Crystal; Case; Functional; Remark; Distance from B to In (the nearest In) [Å]; Distance from B to In (the 2nd to 4th nearest In) [Å]
ZB InP; substitutional B impurity at the P site, neutral defect with 2 unpaired electrons; r²SCAN; rough, as its electronic state depends on the k-points; 2.28; 2.37